{"compound": "the gas-phase oxidative addition CuCl + H2 → CuH2Cl", "method": "r²SCAN-D4//ωB97X-D3(BJ)", "remark": "the same calculation in ωB97M-V missed its lab check on activation energies", "H(TS) − H(separated reactants) at 298 K on the triplet (S = 1) surface [kJ mol⁻¹]": 251.2}
{"compound": "phosphosilicate glass (PSG) with P:Si = 1:8 (Si32P4O74 model)", "system": "one Xe atom, at one cell's bottleneck, centred 2.83 Å from the nearest atom of the undisturbed glass, closest contact Xe to O 3.06 Å, at the transition state", "method": "r²SCAN+rVV10", "remark": "the glass is a bond-switching model; bonds of the glass change; the gas only turns or shifts at the saddle; counted from a lower form of the glass", "Bader atomic charge Q(Xe) [e]": 0.06, "greatest distance moved by any atom of the glass [Å]": 1.53, "strain energy of the glass network [eV]": 1.43}
{"compound": "2H-aluminium nitride", "system": "Ag_Al defect, in the growth that favours it most, with chemical potentials relative to the elements of 0 eV for Ag and -2.23 eV for Al", "method": "r²SCAN with HSE06 band edges", "remark": "not converged with the cell's size; not checked against measurements", "formation energy (charge +2, Fermi level at VBM) [eV]": 5.13, "formation energy (charge +1, Fermi level at VBM) [eV]": 4.81, "formation energy (charge 0, Fermi level at VBM) [eV]": 6.07, "formation energy (charge -1, Fermi level at VBM) [eV]": 8.02, "formation energy (charge -2, Fermi level at VBM) [eV]": 10.76, "formation energy for E_F in the middle of the band gap [eV]": 5.17}
{"compound": "GaN:Sc (41.7 cat%), layered hexagonal structure with the layers fixed flat", "system": "clamped to the wurtzite phase's (0001) plane at -1% biaxial strain, one quasi-random Ga28Sc20N48 cell", "method": "HSE06 on r²SCAN+rVV10 geometries", "remark": "this method missed its lab check", "theoretical VBM–CBM gap (counting any defect levels) [eV]": 3.13}
{"compound": "the gas-phase reaction Ga(hmds)3 → Ga(hmds)2 + hmds", "system": "hmds: bis(trimethylsilyl)amido", "method": "PBE0-D3(BJ)", "remark": "not checked against measurements", "bond strength as the dissociation enthalpy at T = 298 K [kJ mol⁻¹]": 386.6, "reaction entropy at a temperature of 298 K and a pressure of 1 bar [J/(mol K)]": 286}
{"compound": "reaction AlH3(N(CH3)3)* → AlH2(N(CH3)3)* + H* on Al-terminated θ-CuAl2(001) precovered with 8.2 Cl per nm²", "system": "1.46 nm² cell", "method": "RPBE//rev-vdW-DF2", "remark": "the surface itself rearranges; the saddle has no imaginary mode on a rigid slab; the layer rearranges into a higher form than its reference, and a lower one may exist", "activation barrier relative to the adsorbed reactant [eV]": 0.49}
{"compound": "a-In-Ga-Zn-O with an In:Ga:Zn atomic ratio of 2:1:2", "method": "DD-PBE0", "remark": "a learned potential made the glass", "high-frequency relative permittivity (ε_∞)": 3.77}
{"compound": "the reaction CH3NCH* → CH2NCH* + H* on Si-terminated NiSi2(111)", "method": "RPBE//rev-vdW-DF2", "remark": "not checked against measurements; the surface itself rearranges", "reaction energy E_rxn, non-interacting separate adsorbates [eV]": 0.45}
{"compound": "m-hafnium dioxide", "system": "Li_i defect, in the lowest form on its migration path", "method": "HSE06", "remark": "not checked against measurements", "lowest eigenvalue of the elastic dipole tensor in charge state +1, with the Fermi level at the VBM (positive for lattice expansion) [eV]": -2.2, "second-largest principal value of the elastic dipole tensor P_ij at q = +1 with the Fermi level at the valence band edge (positive sign for expansion) [eV]": 2.9, "elastic dipole tensor, max. principal value (q = +1, E_F at VBM, > 0 for expansion) [eV]": 8.3}
{"compound": "Br⁻ + SbO⁺ ion-pair channel of gas-phase SbOBr under electron impact", "method": "B2GP-PLYP-D3(BJ)//ωB97X-D3(BJ)", "remark": "not checked against measurements", "thermochemical reaction threshold ΔE(0 K) [eV]": 7.56}
{"compound": "anion-substituted wurtzite Al0.75Sc0.25N with 4.17 C and 4.17 O atoms per 100 anion sites", "system": "stress-free, one quasi-random Al36Sc12C2N44O2 cell, single domain", "method": "PBEsol", "remark": "not checked against measurements", "e33 [C/m²]": 2.68, "e31 [C/m²]": -0.85, "e15 [C/m²]": -0.26, "e31,f [C/m²]": -2.44}
{"compound": "fcc-Ir(111)/rs-TaN(111)/fcc-Ir(111) with an N-terminated, 7-atomic-layer TaN film", "system": "listed from the bottom up, matched at 4:3:4 surface cells, strained by up to 0.7%, each crystal's close-packed rows turned from the last one's by 30° then 30°, the two leads twinned", "method": "r²SCAN", "remark": "an idealized interface; a lower structure may exist", "interfacial interlayer distance at the upper TaN/Ir interface [Å]": 2.11, "smallest nitrogen-iridium distance between the TaN and the upper Ir [Å]": 2.17, "smallest tantalum-iridium distance between the TaN and the upper Ir [Å]": 2.43}